When interstitial Ca in wurtzite indium(III) phosphide in P63mc, #186 is calculated with a hydrogen-like model (on r2SCAN+rVV10's band mass) (remark: a hydrogen-like estimate), the donor energy level below the bottom of the conduction band is 0.01 eV and the depth of the defect's deepest level from the nearer band edge is 0.04 eV.
When interstitial O in ordered Cd0.25Zn0.75S in P-43m, #215 is calculated with r2SCAN, against HSE06's band edges, the donor energy level below the bottom of the conduction band is 2.37 eV, the acceptor level above the VBM is 2.17 eV and the depth of the defect's deepest level from the nearer band edge is 0.77 eV.
We ran r2SCAN+rVV10, against HSE06's band edges on interstitial H in Sc2CF2 in P-3m1, #164 and found that its donor energy level below the bottom of the conduction band is 0.30 eV, its acceptor level above the VBM is 1.55 eV, its depth of the defect's deepest level from the nearer band edge is 0.30 eV and its ΔE_form(H_i, q = +1) at the VBM is -0.06 eV.
When interstitial Co in wurtzite gallium(III) nitride in P63mc, #186 is calculated with r2SCAN, against HSE06's band edges, the donor energy level below the bottom of the conduction band is 0.16 eV and the depth of the defect's deepest level from the nearer band edge is 1.03 eV.
We ran r2SCAN+rVV10, against HSE06's band edges on a Tl atom occupying a Mg lattice site in MgCd2ZnSe4 in I-4, #82 and found that its donor energy level below the bottom of the conduction band is 0.70 eV and its depth of the defect's deepest level from the nearer band edge is 0.70 eV.
We ran r2SCAN, against HSE06's band edges on a Rh atom occupying a Si lattice site in Cd2SnSiP4 in I-4, #82 and found that its donor energy level below the bottom of the conduction band is 1.10 eV, its acceptor level above the VBM is 1.18 eV and its depth of the defect's deepest level from the nearer band edge is 0.86 eV.
We ran r2SCAN, against HSE06's band edges on interstitial Cl in β-aluminum trifluoride and found that its donor energy level below the bottom of the conduction band is 8.09 eV, its depth of the defect's deepest level from the nearer band edge is 4.21 eV and its acceptor level above the VBM is 6.05 eV.
When interstitial H in K4ZrO4 in P-1, #2 is calculated with r2SCAN+rVV10, against HSE06's band edges, the donor energy level below the bottom of the conduction band is 1.23 eV, the acceptor level above the VBM is 3.26 eV and the depth of the defect's deepest level from the nearer band edge is 1.23 eV.